DFT results

Compound, Symmetry, Method, Formation energy from the elements [eV/atom]
cubic OsFr2Cl6, "Fm-3m, cubic", r2SCAN+rVV10, -1.52
Ag2H2P2O7, Fddd, DFT (r2SCAN), -1.57
hexagonal Zn5Mg, "P6/mmm, hexagonal", DFT (r2SCAN), -0.03
Ti3NbSn2C2, P3m1, DFT (r2SCAN), -0.72
La6Co2Bi, Immm, DFT (r2SCAN), -0.23
Sr3Zn2Sn4, C2/m, DFT (r2SCAN), -0.58
triclinic Mn8WTa3, "P1, triclinic", DFT (r2SCAN), -0.02
LaPd5Al2, Immm, DFT (r2SCAN), -0.80
Rb4PaNp3S8, R-3m, r2SCAN+rVV10, -1.87
rhombohedral IrFe3Hf2, "R-3m, rhombohedral", DFT (r2SCAN), -0.47
Mg2HF3, Amm2, DFT (r2SCAN), -2.93
triclinic C13H12N2O, "P-1, triclinic", r2SCAN+rVV10, -0.11
KSr3IrO6, R-3c, DFT (r2SCAN), -2.24
monoclinic SnHg2S2Br2, "P21/c, monoclinic", r2SCAN+rVV10, -0.50
trigonal V2PaCsO8, "P-3m1, trigonal", DFT (r2SCAN), -2.95
tetragonal SnScLa2O, "P4/mmm, tetragonal", DFT (r2SCAN), -1.64
Y6CSe2, P21/c, r2SCAN+rVV10, -1.00
Ti3RhPtIn3, P-6, DFT (r2SCAN), -0.60
DyPtGe, Pnma, DFT (r2SCAN), -1.25
tetragonal Pd2SrGeSb, "P4/nmm, tetragonal", DFT (r2SCAN), -0.78
orthorhombic Ta4GaTe6Se2, "Imm2, orthorhombic", r2SCAN+rVV10, -0.56
orthorhombic CuPt2Co, "Pmmm, orthorhombic", DFT (r2SCAN), -0.17
cubic BiAu6Ba12, "Im-3, cubic", DFT (r2SCAN), -0.65
monoclinic V2Sn2TiS6, "C2/m, monoclinic", DFT (r2SCAN), -1.01